Calculated properties

compound  space group  case  theory  remark  result
pristine hexagonal La2O3(0001)  -  Si atom (in SiH3; bonded to 3 H, and to O of the surface) of reacted Si2H6 (split into SiH3 (on O) and SiH3 (on La)), θ = 0.83 nm⁻²  r2SCAN on r2SCAN+rVV10 geometries  other products may be lower; a little less sure, as it converged slowly  Bader charge of Si (with the core hole, counting its charge) 2.13 e; adsorbate's gain of Bader electrons with the core hole (which overstates the charge transfer) 0.31
Ti(NMe2)4 adsorbed on bare bixbyite In2O3(111)  -  adsorbed as the whole molecule, 0.56 per square nanometre  ωB97M-V//r2SCAN+rVV10  not checked against measurements  adsorption energy (negative if bound) -2.86 eV
PbZrO3  Pbam  As on O's site, on the 4e site with 2 Zr + 2 Pb neighbours at a mean 2.33 Å  hybrid DFT (HSE06)  the host's gap is unsure; not checked against measurements  transition level above valence band (+5/+4) 1.80 eV; transition level below conduction band (+5/+4) 2.12 eV
O-site F in amorphous In-Zn mixed oxide ([In]:[Zn] = 1:5)  -  on a fourfold-coordinated O site with Zn neighbors at 1.95, 1.96, 1.96 and 2.01 Å in the defect-free host  hybrid DFT (HSE06)  a learned potential made the glass; not checked against measurements; one site in one model  Fermi level, counted upwards from the conduction band minimum, at which the ion takes two electrons and parts into a neutral O vacancy and a distant ion (charge +1) 0.61 eV